Relaxed structures from a DFT study of the etch step (*N)3SiF + HF(g) + H2O(g) → (*N)2SiF2 + *NH + H2O(g) (HF breaking the Si-N back bond, with H2O as the proton's relay) on amorphous Si3N4 with 4.3 NH2 and 4.3 NH per nm²

They can include metastable forms and reference structures, such as a clean host or a free molecule. Learned potentials proposed many of the starting structures, and made any amorphous part.

A slab (F2H29N45OSi31), relaxed in r2SCAN+rVV10 with the first 39 atoms held:
108
Lattice="10.7284 0 0 0.5929 10.8538 0 0 0 25" pbc="T T F"
H 2.188 4.547 6
H 5.754 2.33 6.18
H 10.494 4.261 6.169
H 3.997 7.335 6.398
H 6.981 8.052 6.418
H 3.483 2.948 6.589
H 6.258 10.457 6.727
H 5.228 4.859 6.786
Si 1.007 4.577 6.898
H 1.956 8.568 7.009
H 10.335 1.802 7.179
N 3.734 6.919 7.282
Si 5.192 1.868 7.478
N 3.711 2.662 7.536
N 8.811 6.255 7.483
H 2.967 10.382 7.474
N 5.474 0.144 7.553
H 8.732 0.884 7.606
H 11.187 8.916 7.608
N 0.959 6.191 7.706
Si 7.428 7.49 7.714
N 8.138 0.096 7.828
Si 4.791 5.75 7.882
Si 2.231 7.385 7.867
N 10.335 8.554 8.019
N 1.193 3.546 8.275
Si 10.277 6.88 8.401
N 3.258 10.443 8.433
Si 10.619 2.415 8.501
N 6.178 6.616 8.522
Si 6.697 0.455 8.707
N 6.376 2.136 8.839
Si 2.889 3.427 8.774
Si 9.291 9.658 8.783
Si 8.696 4.95 8.914
N 7.897 8.588 8.904
N 9.094 3.269 8.985
N 3.942 4.813 9.137
N 2.371 7.853 9.543
Si 2.269 0.795 9.612
N 0.546 1.137 9.552
Si 3.483 9.259 9.632
Si 7.493 3.039 9.843
N 9.8 5.963 9.787
N 7.27 4.745 9.881
N 3.081 2.261 9.996
N 4.977 8.636 10.012
Si 6.636 8.921 10.037
Si 6.425 6.207 10.22
N 7.101 10.536 10.339
N 9.642 10.535 10.304
Si 3.925 5.085 10.825
N 3.422 10.56 10.81
Si 10.531 0.252 10.872
Si 1.972 7.051 11.107
N 7.014 7.604 11.105
N 5.007 6.278 11.236
N 2.3 5.324 11.293
N 7.802 2.514 11.489
Si 10.004 5.749 11.453
Si 8.418 10.329 11.503
Si 3.675 2.444 11.613
N 4.655 3.786 11.598
Si 4.725 7.934 11.628
N 0.967 9.668 11.587
N 10.498 4.111 11.827
N 0.388 7.032 11.767
N 3.039 7.981 12.146
N 4.748 1.259 12.227
N 10.51 1.345 12.249
Si 9.452 2.745 12.225
N 8.968 8.863 12.326
Si 4.391 10.699 12.257
Si 1.432 4.241 12.394
Si 10.631 8.562 12.386
H 5.101 4.018 12.481
N 8.691 6.027 12.49
Si 6.454 1.772 12.579
N 2.237 2.699 12.576
Si 7.908 7.525 12.559
N 5.265 9.273 12.603
Si 2.146 9.355 12.815
N 7.349 0.356 12.871
Si 1.311 1.376 13.181
H 8.535 5.466 13.334
N 2.938 10.821 13.309
H 5.627 9.087 13.529
H 7.642 0.039 13.787
N 6.195 2.8 13.896
N 0.838 8.83 13.863
N 9.193 2.949 14.017
N 1.284 4.785 14.022
N 7.08 7.587 14.064
H 6.732 3.603 14.232
H 0.843 5.68 14.179
H 8.916 2.062 14.448
H 10.111 3.179 14.411
H 8.537 3.779 14.376
H 5.374 2.628 14.455
H 2.092 4.688 14.621
H 7.089 6.692 14.554
H 0.959 8.121 14.575
F 0.863 1.712 14.68
H 7.392 8.313 14.695
F 7.792 4.837 14.778
H 10.405 10.185 14.758
O 9.719 10.741 15.188
H 10.023 10.844 16.094

A slab (F2H29N45OSi31), relaxed in r2SCAN+rVV10 with the first 39 atoms held:
108
Lattice="10.7284 0 0 0.5929 10.8538 0 0 0 25" pbc="T T F"
H 2.188 4.547 6
H 5.754 2.33 6.18
H 10.494 4.261 6.169
H 3.997 7.335 6.398
H 6.981 8.052 6.418
H 3.483 2.948 6.589
H 6.258 10.457 6.727
H 5.228 4.859 6.786
Si 1.007 4.577 6.898
H 1.956 8.568 7.009
H 10.335 1.802 7.179
N 3.734 6.919 7.282
Si 5.192 1.868 7.478
N 3.711 2.662 7.536
N 8.811 6.255 7.483
H 2.967 10.382 7.474
N 5.474 0.144 7.553
H 8.732 0.884 7.606
H 11.187 8.916 7.608
N 0.959 6.191 7.706
Si 7.428 7.49 7.714
N 8.138 0.096 7.828
Si 4.791 5.75 7.882
Si 2.231 7.385 7.867
N 10.335 8.554 8.019
N 1.193 3.546 8.275
Si 10.277 6.88 8.401
N 3.258 10.443 8.433
Si 10.619 2.415 8.501
N 6.178 6.616 8.522
Si 6.697 0.455 8.707
N 6.376 2.136 8.839
Si 2.889 3.427 8.774
Si 9.291 9.658 8.783
Si 8.696 4.95 8.914
N 7.897 8.588 8.904
N 9.094 3.269 8.985
N 3.942 4.813 9.137
N 2.371 7.853 9.543
Si 2.265 0.795 9.616
N 0.544 1.137 9.557
Si 3.488 9.263 9.631
Si 7.5 3.027 9.844
N 9.797 5.966 9.789
N 7.273 4.74 9.888
N 3.074 2.266 10.003
N 4.979 8.627 10.003
Si 6.64 8.918 10.04
Si 6.427 6.2 10.219
N 7.102 10.532 10.342
N 9.645 10.528 10.308
Si 3.932 5.097 10.822
N 3.432 10.562 10.808
Si 10.532 0.252 10.887
Si 1.954 7.085 11.103
N 7.035 7.592 11.098
N 5.011 6.289 11.246
N 2.301 5.35 11.276
N 7.794 2.458 11.46
Si 9.999 5.763 11.453
Si 8.427 10.343 11.507
Si 3.671 2.451 11.62
N 4.637 3.8 11.608
Si 4.703 7.947 11.621
N 0.973 9.661 11.589
N 10.499 4.127 11.847
N 11.108 7.04 11.782
N 4.743 1.272 12.245
N 3.032 7.985 12.155
N 10.5 1.346 12.258
Si 9.425 2.749 12.325
Si 1.43 4.237 12.292
Si 4.38 10.709 12.267
Si 10.636 8.579 12.438
N 8.963 8.872 12.356
H 5.135 4.005 12.473
N 8.671 6.004 12.501
Si 7.92 7.521 12.542
Si 6.465 1.78 12.56
N 2.218 2.721 12.575
N 5.255 9.279 12.597
N 7.387 0.385 12.896
Si 2.13 9.368 12.851
Si 1.28 1.39 13.192
N 2.93 10.846 13.309
H 8.925 5.674 13.439
H 5.762 9.113 13.461
H 7.905 10.686 13.737
N 6.206 2.901 13.827
N 0.855 8.826 13.873
N 9.065 3.009 13.976
N 1.46 5.022 13.963
H 1.924 5.931 13.955
N 7.079 7.676 14.053
H 7.067 3.246 14.244
H 9.406 3.85 14.44
H 0.45 5.212 14.386
H 6.559 6.858 14.35
H 5.493 2.672 14.504
H 9.166 2.204 14.576
H 1.949 4.438 14.637
F 0.88 1.791 14.685
H 0.91 8.244 14.705
H 7.7 7.931 14.812
F 9.95 5.51 14.964
H 10.9 6.439 15.937
O 0.964 6.948 16.227
H 0.767 7.276 17.106
